Calculations on ErGe2Ni in Immm with r2SCAN yield an electron occupation of the 4p subshell per germanium atom of 2.9 and a centre of gravity of the occupied Ge 4p states with respect to the Fermi energy of -3.55 eV.